NdRuSi₂ (P2₁/m) by r²SCAN => E_f -0.89 eV atom⁻¹